Calculated properties

compound & space group & case & functional & remark & result \\
\hline
(010)-oriented orthorhombic ordered Ga$_{0.2}$Al$_{0.8}$Sb surface & Imm2 & film thickness 10.9 Å & r²SCAN & - & average nearest-neighbor distance 2.658 Å; height difference between the highest and lowest nuclei in the film 9.241 Å; separation of the closest pair of atoms 2.640 Å \\
O$_{2}$Si & - & slab cut parallel to the (0001) plane, thickness ~9 Å, Se replacing the outermost O atoms & GGA-PBEsol & - & average nearest-neighbor distance 1.681 Å; thickness excluding van der Waals radii 10.02 Å; distance from a substituted site to the nearest host atom in the film 2.074 Å \\
Sr2AuC & Cmcm & (001) surface, 12.5 Å film & GGA-PBEsol & - & average nearest-neighbor distance 2.669 Å; height difference between the highest and lowest nuclei in the film 10.21 Å; separation of the closest pair of atoms 2.479 Å \\
Li3PS2Se2 & Fmm2 & (110) surface, 11.6 Å film & GGA-PBE & - & average nearest-neighbor distance 2.249 Å; height difference between the highest and lowest nuclei in the film 11.41 Å; separation of the closest pair of atoms 2.001 Å \\
(11$\bar{2}$0)-oriented hexagonal AuGeLa surface & P6$_{3}$mc & film thickness 4.5 Å & GGA-PBEsol & - & average nearest-neighbor distance 2.754 Å; height difference between the highest and lowest nuclei in the film 2.489 Å; separation of the closest pair of atoms 2.629 Å \\
(010)-oriented orthorhombic Rh$_{2}$Sn surface & Pnma & film thickness 6.3 Å & GGA-PBEsol & - & average nearest-neighbor distance 2.619 Å; height difference between the highest and lowest nuclei in the film 4.468 Å; separation of the closest pair of atoms 2.569 Å \\
(110)-oriented B2 CuZn surface & - & film thickness 8.2 Å & GGA-PBEsol & - & average nearest-neighbor distance 2.520 Å; height difference between the highest and lowest nuclei in the film 6.521 Å; separation of the closest pair of atoms 2.510 Å \\
(100)-oriented tetragonal FeLaSi surface & P4/nmm & film thickness 8.1 Å & GGA-PBEsol & doubtful & average nearest-neighbor distance 2.431 Å; height difference between the highest and lowest nuclei in the film 6.558 Å; separation of the closest pair of atoms 2.253 Å \\
(11$\bar{2}$0)-oriented hexagonal ordered Hf$_{0.5}$Zr$_{0.5}$N surface & P$\bar{6}$m2 & film thickness 6.3 Å & GGA-PBEsol & - & average nearest-neighbor distance 2.126 Å; height difference between the highest and lowest nuclei in the film 4.699 Å; separation of the closest pair of atoms 2.059 Å \\
(10$\bar{1}$0)-oriented hexagonal close-packed Lu surface & - & film thickness 18.2 Å & GGA-PBE & - & average nearest-neighbor distance 3.370 Å; height difference between the highest and lowest nuclei in the film 16.04 Å; separation of the closest pair of atoms 3.308 Å \\
S$_{2}$Se$_{2}$SnV & - & 2D form & GGA-PBEsol & - & average nearest-neighbor distance 2.430 Å; thickness excluding van der Waals radii 3.119 Å; unit cell dimension a 3.407 Å; lattice parameter b 6.394 Å; average distance between Se and its 3 nearest neighbours 2.576 Å; average distance between S and its 3 nearest neighbours 2.489 Å \\
ScInO3 & R3c & (11-20) surface, 10.8 Å film & GGA-PBEsol & - & average nearest-neighbor distance 2.044 Å; height difference between the highest and lowest nuclei in the film 10.03 Å; separation of the closest pair of atoms 1.909 Å \\
(100)-oriented tetragonal HfO$_{2}$ surface & - & film thickness 7.2 Å & GGA-PBE & - & average nearest-neighbor distance 2.015 Å; height difference between the highest and lowest nuclei in the film 5.663 Å; separation of the closest pair of atoms 2.001 Å \\
(001)-oriented cubic OSeZr surface & P2$_{1}$3 & film thickness 5.8 Å & GGA-PBEsol & - & average nearest-neighbor distance 2.150 Å; height difference between the highest and lowest nuclei in the film 4.300 Å; separation of the closest pair of atoms 1.910 Å \\
(11$\bar{2}$0)-oriented rhombohedral PdPtTe$_{2}$ surface & R3m & film thickness 8.0 Å & GGA-PBE & - & average nearest-neighbor distance 2.613 Å; height difference between the highest and lowest nuclei in the film 6.377 Å; separation of the closest pair of atoms 2.594 Å \\
zinc-blende BP & F-43m & (110) surface, 4.8 Å film & GGA-PBEsol & - & average nearest-neighbor distance 1.923 Å; height difference between the highest and lowest nuclei in the film 3.534 Å; separation of the closest pair of atoms 1.915 Å \\
monoclinic PtS$_{4}$Sn & P2/m & 2D form, 2L & PBE+D3(BJ) & - & average nearest-neighbor distance 2.427 Å; thickness excluding van der Waals radii 8.173 Å; mean layer spacing 5.354 Å \\
(010)-oriented monoclinic GeSeSnTe surface & Cm & film thickness 4.2 Å & GGA-PBEsol & - & average nearest-neighbor distance 2.689 Å; height difference between the highest and lowest nuclei in the film 2.318 Å; separation of the closest pair of atoms 2.552 Å \\
(11$\bar{2}$0)-oriented hexagonal Al$_{6}$LuTh surface & P$\bar{6}$m2 & film thickness 9.4 Å & r²SCAN & - & average nearest-neighbor distance 2.797 Å; height difference between the highest and lowest nuclei in the film 9.054 Å; separation of the closest pair of atoms 2.689 Å \\
Fe2CoNi & Pmmm & (110) surface, 4.1 Å film & GGA-PBE & - & average nearest-neighbor distance 2.358 Å; height difference between the highest and lowest nuclei in the film 2.201 Å; separation of the closest pair of atoms 2.343 Å \\
(110)-oriented tetragonal C$_{3}$NbTaTi surface & I4mm & film thickness 6.7 Å & GGA-PBE & - & average nearest-neighbor distance 2.139 Å; height difference between the highest and lowest nuclei in the film 4.576 Å; separation of the closest pair of atoms 2.083 Å \\
2H-SnS2 & P-3m1 & sheet, 2 layers & PBE+D3(BJ) & - & average nearest-neighbor distance 2.584 Å; thickness excluding van der Waals radii 8.841 Å; mean layer spacing 5.876 Å \\
(001)-oriented tetragonal HfN$_{3}$Zr$_{2}$ surface & I4/mmm & film thickness 13.7 Å & GGA-PBE & - & average nearest-neighbor distance 2.234 Å; height difference between the highest and lowest nuclei in the film 11.50 Å; separation of the closest pair of atoms 2.146 Å \\
(11$\bar{2}$0)-oriented trigonal CdHgSe$_{3}$Zn surface & P3m1 & film thickness 8.4 Å & GGA-PBEsol & - & average nearest-neighbor distance 2.502 Å; height difference between the highest and lowest nuclei in the film 7.075 Å; separation of the closest pair of atoms 2.387 Å \\